Computed values

Calculations on K3GaO3 (C2/m) with HSE06 hybrid DFT yield a calculated band-gap energy of 4.33 eV.
Calculations on FeRhS4 (P2_1/c) with time-dependent r2SCAN yield a TDDFT principal electron energy-loss peak position of 24.9 eV.
With HSE06 with independent particles, we obtain for Tl2Mn3F8 (R-3m) (wavelength: 193) an α at 193 nm based on the HSE06 electronic structure of 41.40 per μm, an electronic contribution to the relative permittivity from HSE06 bands at the independent-particle level of 2.57 and a Vd (HSE06 bands) of 30.8.
With r2SCAN meta-GGA, we obtain for Li3YBi2 (P-3m1) a net magnetization of 0.00 μ_B/atom.
Calculations on La4As2Br3 (P-3m1) with vdW-DF-cx yield an E_form of -1.71 eV/atom.
Calculations on NaSrP (P-62m) with PBEsol, with HSE06's band energies yield a percentage of n-type resistivity due to acoustic-phonon scattering, rounded to the nearest 5% of 0.00 %, an electron momentum relaxation time of 28 fs, a μn from full matrix elements, maximum over axes of 260 cm2/V·s, a magnitude of the Seebeck coefficient at an electron concentration of 10¹⁸ cm⁻³ in that model of 260 μV K⁻¹, an n-type density-of-states effective mass from HSE06 bands of 0.22 m_0 and a basal-plane electron mobility (tetragonal, trigonal or hexagonal crystal) of 180 cm2/V·s.
With r2SCAN meta-GGA, we obtain for Y3MgN (Pm-3m) a K0 of 75 GPa.
Calculations on MgSb2Te4 (R-3m) with r2SCAN+rVV10 yield a K0 of 33 GPa.
Calculations on NiInCr4Se8 (F-43m) with r2SCAN meta-GGA yield a MFP below which phonons contribute 50% of κ_lat at 300 K (r²SCAN, BTE) of 94.9 nm, a four-phonon scattering rate of heat-carrying phonons normalized to their total rate at 300 K (Boltzmann equation, r2SCAN functional) of 7.6 % and a lattice thermal conductivity enhancement on isotopic purification at 300 K (r2SCAN) of 2.2 %.
With Boltzmann equation in the hybrid HSE06, we obtain for LiNiCoF6 (P4_2nm) (remark: without scattering by spins) a ratio of maximum to minimum directional lattice thermal conductivity at 300 K from the Boltzmann transport equation with HSE06 of 1.04, a smallest principal value of the HSE06 BTE lattice thermal conductivity tensor at 300 K of 4.35 W/(m K) and a mean phonon thermal conductivity at 300 K from Boltzmann transport with the HSE06 hybrid functional of 4.47 W/(m K).
With r2SCAN, from the optical spectrum, we obtain for ScNi4P3 (P4/mmm) a free-carrier plasma energy of 4.94 eV.
Calculations on In2IrO6 (P4_2/mnm) with HSE06 hybrid DFT yield a calculated band-gap energy of 1.19 eV.
Calculations on SrNb6O16 (Amm2) with r2SCAN meta-GGA yield a volume of 12.9 Å3/atom.
Calculations on Ruddlesden-Popper distrontium iridium tetroxide with r2SCAN, with independent particles yield a k_film(248 nm) of 0.67 and a film refractive index at 248 nm of 2.24.
With r2SCAN meta-GGA, we obtain for Ti6BN3 (P2_1/m) a K0 of 211 GPa.
With r2SCAN+DMFT at 600 K with a fixed double counting, we obtain for ZrCoSi (Pnma) a relative change in ρ at one-tenth of the assumed scattering rate of 84 %.
Calculations on a (010)-oriented surface of PtSnTe (Pca2_1) with r2SCAN meta-GGA yield a workfunction of 5.00 eV.
With HSE06 hybrid DFT, we obtain for xenotime-type scandium arsenate a highest Γ-point phonon frequency without LO–TO splitting (HSE06) of 930 1/cm, an integrated molar absorption coefficient of the strongest IR line at the HSE06 level of 1726 km/mol per formula unit, a volume-normalized sum of all IR mode intensities calculated with HSE06 of 70.55 km/mol per Å³, a fraction of the total IR intensity in the strongest line (HSE06) of 35 % and a HSE06 frequency of the most intense IR mode of 807 1/cm.
Calculations on LaPoF (P6_3/mmc) with r2SCAN meta-GGA yield a volume of 25.5 Å3/atom.
With AMSET without the carriers' screening of phonons (r2SCAN's bands fitted to HSE06's, with spin-orbit coupling), we obtain for CuIn3P2S2 (Fmm2) (temperature: 600, bands: hse06, carriers: electrons, doping: 19) a μn at 600 K from AMSET of 310 cm2/V·s, an AMSET electron mobility along the second-best axis at 600 K of 322 cm2/V·s, a relative contribution of polar optical phonons to electron scattering in the pure crystal at 600 K of 97 %, a polar optical phonon scattering rate of electrons in the pure crystal at 600 K of 38.6 per ps, an electron mobility at n = 10¹⁹ cm⁻³ and 600 K (AMSET) of 203 cm2/V·s and an AMSET n-type conductivity at 600 K for n = 10¹⁹ cm⁻³ of 324 S/cm.
With r2SCAN meta-GGA, we obtain for Sr3ReN4 (Fmm2) a calculated density of 6.10 g/cc, a decomposition energy (negative if stable) of 144 meV atom⁻¹, a cohesive energy per atom of 4.81 eV/atom and a Fermi-level density of states of 0.41 per eV per atom.
With r2SCAN+U, we obtain for LiSrWF8 (I-4) (remark: the magnetic order is undecided) a net magnetization of 0.09 μ_B/atom.
Calculations on Zn3Mn9O16 (P-4m2) with r2SCAN+rVV10 yield a K0 of 160 GPa.
With r2SCAN meta-GGA, we obtain for GdCdSn (P-62m) a net magnetization of 2.59 μ_B/atom.